Simulation summary

Within DFT-r2SCAN, Fe₂Co₄Pt₉Al (space group P4/mmm) (remark: the magnetic order is undecided) is found to have a largest atom-resolved magnetic moment of 3.43 μ_B and an absolute spin polarisation at the Fermi level of 45 %.
Within DFT-r2SCAN, TaMn₂ (space group Fd3̄m) is found to have a largest atom-resolved magnetic moment of 2.27 μ_B, a saturation magnetisation μ_0M_s of 0.00 T, an absolute spin polarisation at the Fermi level of 0.00 % and an energy of the lowest non-ferromagnetic order relative to the ferromagnetic state of -26 meV per magnetic atom.
Within DFT-r2SCAN, Ti₈MoC₆Sb₂ (space group Cm) (remark: the magnetic order is undecided) is found to have a largest atom-resolved magnetic moment of 0.09 μ_B, a saturation magnetisation μ_0M_s of 0.03 T, an absolute spin polarisation at the Fermi level of 13 % and an energy of the lowest non-ferromagnetic order relative to the ferromagnetic state of 2 meV per magnetic atom.
Within DFT-r2SCAN, ScCoSb (space group F4̄3m) is found to have a largest atom-resolved magnetic moment of 0.92 μ_B, a saturation magnetisation μ_0M_s of 0.00 T, an absolute spin polarisation at the Fermi level of 0.00 % and an energy of the lowest non-ferromagnetic order relative to the ferromagnetic state of -9 meV per magnetic atom.
RuTaO₄ (space group C2/m) was studied in DFT-r2SCAN (remark: the magnetic order is undecided), where its largest atom-resolved magnetic moment equals 0.60 μ_B, its saturation magnetisation μ_0M_s equals 0.00 T, its absolute spin polarisation at the Fermi level equals 0.00 % and its energy of the lowest non-ferromagnetic order relative to the ferromagnetic state equals -2 meV per magnetic atom.
Ca₂MnTiO₆ (space group P2₁/c) was studied in DFT-r2SCAN, where its largest atom-resolved magnetic moment equals 2.43 μ_B and its energy of the lowest non-ferromagnetic order relative to the ferromagnetic state equals -23 meV per magnetic atom.
Fe₄As₂O₉ (space group P321) was studied in r²SCAN+U, where its largest atom-resolved magnetic moment equals 3.93 μ_B, its saturation magnetisation μ_0M_s equals 0.00 T and its energy of the lowest non-ferromagnetic order relative to the ferromagnetic state equals -133 meV per magnetic atom.
CuGeO₃ (space group Pmmn) was studied in r²SCAN+U+rVV10, where its largest atom-resolved magnetic moment equals 0.73 μ_B, its saturation magnetisation μ_0M_s equals 0.00 T and its energy of the lowest non-ferromagnetic order relative to the ferromagnetic state equals -14 meV per magnetic atom.
GdLuAcO3N (space group Pnma) was studied in DFT-r2SCAN, where its largest atom-resolved magnetic moment equals 6.86 μ_B, its saturation magnetisation μ_0M_s equals 0.00 T and its energy of the lowest non-ferromagnetic order relative to the ferromagnetic state equals -2 meV per magnetic atom.
Within r²SCAN+rVV10, NiAl₂S₄ (space group P3̄m1) is found to have a largest atom-resolved magnetic moment of 1.43 μ_B, a saturation magnetisation μ_0M_s of 0.00 T and an energy of the lowest non-ferromagnetic order relative to the ferromagnetic state of -3 meV per magnetic atom.
Ni₆CuZnN₂ (space group Pm3̄m) was studied in DFT-r2SCAN (remark: the magnetic order is undecided), where its largest atom-resolved magnetic moment equals 0.15 μ_B, its saturation magnetisation μ_0M_s equals 0.10 T, its absolute spin polarisation at the Fermi level equals 44 % and its energy of the lowest non-ferromagnetic order relative to the ferromagnetic state equals 1 meV per magnetic atom.
TlLa2O2 (space group I4/mmm) was studied in DFT-r2SCAN, where its largest atom-resolved magnetic moment equals 0.62 μ_B, its saturation magnetisation μ_0M_s equals 0.00 T and its energy of the lowest non-ferromagnetic order relative to the ferromagnetic state equals -61 meV per magnetic atom.